Computed values

r²SCAN+rVV10 gives the reaction O-H* + SiMe3(NMe2) → O-SiMe3* + HNMe2 (first ligand exchange) on hydroxylated α-Al2O3(0001) with 15.3 bridging OH/nm² (1.37 nm² simulation cell) (remark: not checked against measurements; includes a rearrangement after desorption; the by-product is still bonded) a desorption energy of the gaseous product of -1.76 eV.
RPBE//r²SCAN+rVV10 gives the reaction GeH4(g) + Cl* → GeH3* + HCl(g) (exchange with a surface group; the two bonds swap partners) at a surface Ge atom on Ge(110) surface covered with adsorbed chlorine (1.36 nm² simulation cell) (remark: not checked against measurements; a state may be no true minimum; includes a rearrangement after desorption; includes the strain of a crowded layer) a desorption energy of the gaseous product of -2.91 eV.
rev-vdW-DF2//r²SCAN+rVV10 gives the etch step (*O)3SiF + HCl(g) + H2O(g) → (*O)2SiClF + *OH + H2O(g) (HCl breaking the Si-O back bond, with H2O as the proton's relay) on low-cristobalite SiO2(101) carrying 4.9 single silanol (≡Si–OH) sites per nm² (lateral cell size: 1.63 nm²) (remark: not checked against measurements; a better way to the gas may need less) a desorption energy of the gas-phase product of 0.55 eV.
HSE06-D3(BJ)//r²SCAN+rVV10 gives the reaction H* + H* → H2(g) (recombinative desorption; both atoms leave one Ge atom) with both atoms from the first of two neighbouring top atoms that aren't dimerised (GeH-H and GeH-H) on H-covered Si(001)-2×1, with its top two layers of Ge (2.36 nm² simulation cell) (remark: not checked against measurements; includes a rearrangement after desorption) a desorption energy of the gaseous product of -0.14 eV.
HSE06-D3(BJ)//r²SCAN+rVV10 gives the reaction SnH2* → Sn* + H2(g) (elimination from an adsorbed fragment; the group's H leaves with one of its own H atoms) bridging neighbouring atoms of two dimers in one row (Si and Si) on (2×1)-reconstructed Si(001) slab with the remaining surface sites capped by H atoms (computational cell spanning 2.36 nm^2) (remark: not checked against measurements; includes a rearrangement after desorption) a desorption energy of the gas-phase product of -0.26 eV.
rev-vdW-DF2//r²SCAN+rVV10 predicts that the etch step *RuCl2 + *Cl → RuCl3(g) (the Ru is an adatom, and takes Cl from the terrace) on Ru(0001) with 6.0 Cl/nm² on the terrace (in-plane supercell area: 1.01 nm2) (remark: not checked against measurements; the open-shell product is less sure; the product is barely a minimum) has a product desorption energy of 4.35 eV.
ωB97M-V//r²SCAN+rVV10 predicts that the etch step (*N)2(*NH)SiF + HF(g) + H2O(g) → (*N)(*NH)SiF2 + *NH + H2O(g) (HF breaking the Si-N back bond (to *N), with H2O as the proton's relay) on β-Si3N4 (0001) slab with 6.0 surface OH and 6.0 surface NH per square nanometer (in-plane supercell area: 1.50 nm2) (remark: not checked against measurements; a better way to the gas may need less; the surface is metastable, as it has a lower form) has a product desorption energy of 0.52 eV.
HSE06-D3(BJ)//r²SCAN+rVV10 predicts that the etch step *Hf + *OH + HCl(g) → *Hf-Cl + H2O(g) (HCl turning OH into H2O) on hydroxylated monoclinic HfO2(-111) (2.3 terminal OH nm⁻², 2.3 bridging OH nm⁻²) (in-plane supercell area: 1.31 nm2) (remark: not checked against measurements; a better way to the gas may need less; other bonds change too) has a product desorption energy of 2.95 eV.
rev-vdW-DF2//r²SCAN+rVV10 gives the etch step *WOF + *F → WOF2(g) (the W is an adatom, and takes F from the terrace) on W(110) with 8.0 F/nm² on the terrace (in-plane supercell area: 1.13 nm2) (remark: not checked against measurements; a structure isn't fully relaxed; its electronic state is in doubt; other bonds change too; the open-shell product is less sure; the product is barely a minimum) a product desorption energy of 3.25 eV.
rev-vdW-DF2//r²SCAN+rVV10 gives the etch step *MoCl3 + *Cl → MoCl4(g) (the Mo is an adatom, and takes Cl from the terrace) on Mo(110) with 0.9 Cl per nm² on its terrace (1.12 nm² cell) (remark: not checked against measurements; the open-shell product is less sure) an E_des (from the most stable adsorbed form found) of 5.73 eV.